Calculated properties

Q: What does r2SCAN+rVV10 on r2SCAN geometries give for cleavage through a sheet of interstitial H in the (100) plane of Mo in Im-3m (5.03 H per nm² or 1 per 2 primitive cells of the plane, neutral cell, cut between atomic planes 1.58 Å apart) (remark: not checked against measurements; r2SCAN probably overstates the clean faces' magnetism)?
A: The change in unrelaxed cleavage energy per H atom with respect to the pristine crystal is -1.54 eV, the ideal cleavage strength (rigid separation, estimated at the opening where the r2SCAN stress peaks) is 38.5 GPa and the estimated change in peak cohesive stress (σ_max − σ_max,pure)/σ_max,pure at the r2SCAN peak-traction opening is -13.7 %.

Q: What does r2SCAN give for decohesion at a (1̄11) layer of interstitial hydrogen atoms in monoclinic hafnium oxide in P2₁/c (baddeleyite structure, axes a < b < c, β = 100°, 4.57 H per nm² or 2 per primitive cell of the plane, neutral cell, cut between atomic planes 0.67 Å apart, with O outermost on both sides) (remark: not checked against measurements)?
A: The change in unrelaxed cleavage energy per H atom with respect to the pristine crystal is -0.45 eV, the σ_max of the rigid traction–separation curve is 25.5 GPa and the change in peak cohesive stress (σ_max − σ_max,pure)/σ_max,pure is -10.7 %.